Task: estimate the LDA (VWN) result for Hf₂W₇ (P3̄m1).
Answer: electronic DOS in a window of about ±0.2 eV centered on the Fermi energy 0.664 states/eV per atom

Task: estimate the WC result for Sc2AuGa3 (P3m1) (+5.4% shear strain between [0001] and [11-20]).
Answer: electronic DOS in a window of about ±0.2 eV centered on the Fermi energy 0.265 states/eV per atom

Task: estimate the HSE06 result for WCuAl (Imma).
Answer: electronic DOS in a window of about ±0.2 eV centered on the Fermi energy 0.183 states/eV per atom, Hill shear modulus 131.8 GPa, isotropic Young's modulus in the Voigt–Reuss–Hill (VRH) scheme 328.3 GPa, isotropic Poisson ratio (VRH) 0.246, polycrystalline longitudinal sound velocity 5.865 km s⁻¹ and v_t (polycrystal) 3.405 km s⁻¹

Task: estimate the LDA result for GeSi8C (R3m) (remark: doubtful).
Answer: electronic DOS in a window of about ±0.2 eV centered on the Fermi energy 0.073 states/eV per atom

Task: estimate the AM05 result for MoNi₅Al₄ (P4/mmm).
Answer: electronic DOS in a window of about ±0.2 eV centered on the Fermi energy 0.595 states/eV per atom

Q: What does PBEsol give for gold (Au) (R3̄m)?
A: The electronic DOS in a window of about ±0.2 eV centered on the Fermi energy is 0.288 states/eV per atom and the average v_F is 12.71 10⁵ m/s.

Q: What does PBEsol give for Mo₃PtB₄ (Pmmm)?
A: The electronic DOS in a window of about ±0.2 eV centered on the Fermi energy is 0.484 states/eV per atom.

Task: estimate the r²SCAN result for FeNi₅ (P4/mmm).
Answer: electronic DOS in a window of about ±0.2 eV centered on the Fermi energy 0.958 states/eV per atom, electron spin polarization in an energy window around E_F -69.02 % and maximum spin magnetic moment on a single atom 2.968 μB

Task: estimate the rVV10 result for Fe₂Ga₂Se₅ (P3̄m1) (remark: not the ground state).
Answer: electronic DOS in a window of about ±0.2 eV centered on the Fermi energy 1.007 states/eV per atom, electron spin polarization in an energy window around E_F -62.18 % and maximum spin magnetic moment on a single atom 2.955 μB

Task: estimate the r²SCAN result for Cd2SbCl (R3m) (on the lattice of Cd2AsCl).
Answer: electronic DOS in a window of about ±0.2 eV centered on the Fermi energy 0.180 states/eV per atom and average v_F 4.924 10⁵ m/s

Task: estimate the r²SCAN result for Ta₂W₃Mo₂ (R3̄m) ((0001)-plane biaxial strain: +2%).
Answer: electronic DOS in a window of about ±0.2 eV centered on the Fermi energy 0.393 states/eV per atom, strain energy E_s 15.93 meV/atom and average in-plane stress (tensile positive) 7.782 GPa

Task: estimate the HSE06 result for Ti₆RuRh (I4/mmm) (keeping the Zr₆RuRh lattice).
Answer: electronic DOS in a window of about ±0.2 eV centered on the Fermi energy 0.846 states/eV per atom, Hill shear modulus 40.32 GPa, isotropic Young's modulus in the Voigt–Reuss–Hill (VRH) scheme 94.55 GPa, elastic tensor component C11 112.0 GPa, elastic tensor component C12 34.57 GPa and elastic tensor component C13 15.58 GPa

Task: estimate the SG4 result for NiAu₂CuSn₄ (C2/m).
Answer: electronic DOS in a window of about ±0.2 eV centered on the Fermi energy 0.349 states/eV per atom

Q: What does vdW-DF-C09 give for RuPt (P4/mmm) ([001]–[100] shear strain: +3.38%)?
A: The electronic DOS in a window of about ±0.2 eV centered on the Fermi energy is 1.374 states/eV per atom, the average v_F is 4.721 10⁵ m/s, the strain energy E_s is 11.11 meV/atom and the shearing stress is 7.224 GPa.

Q: What does HISS give for ZrTaNb₆ (Amm2) ([001]–[010] shear strain: +3.6%)?
A: The electronic DOS in a window of about ±0.2 eV centered on the Fermi energy is 0.977 states/eV per atom, the strain energy E_s is 2.534 meV/atom and the shearing stress is 1.425 GPa.

Task: estimate the LDA result for B₄P₂BiSb (P3m1).
Answer: electronic DOS in a window of about ±0.2 eV centered on the Fermi energy 0.093 states/eV per atom